{"compound": "Ag5BiF8", "space_group": "I-4", "method": "DFT (r2SCAN)", "remark": "without LO-TO splitting", "top zone-centre optical mode [cm-1]": 387}
{"compound": "thallium(III) selenide (Tl2Se3)", "space_group": "C2/c", "method": "r2SCAN+rVV10", "remark": "has imaginary modes; without LO-TO splitting", "top zone-centre optical mode [cm-1]": 245}
{"compound": "bismuth tribromide (BiBr3)", "space_group": "C2/m", "method": "r2SCAN+rVV10", "remark": "without LO-TO splitting", "top zone-centre optical mode [cm-1]": 168}
{"compound": "BiRhS", "space_group": "P213", "method": "DFT (r2SCAN)", "remark": "without LO-TO splitting", "top zone-centre optical mode [cm-1]": 312}
{"compound": "Ba4CaZr5O15", "space_group": "I-42m", "method": "DFT (r2SCAN)", "remark": "has imaginary modes; without LO-TO splitting", "top zone-centre optical mode [cm-1]": 807}
{"compound": "Ba2InAsS5", "space_group": "Cmc21", "method": "r2SCAN+rVV10", "remark": "has imaginary modes; without LO-TO splitting", "top zone-centre optical mode [cm-1]": 366}
{"compound": "RbHoSe2", "space_group": "R-3m", "method": "r2SCAN+rVV10", "remark": "without LO-TO splitting", "top zone-centre optical mode [cm-1]": 177}
{"compound": "WMoTe4", "space_group": "P-6m2", "method": "r2SCAN+rVV10", "remark": "without LO-TO splitting", "top zone-centre optical mode [cm-1]": 292}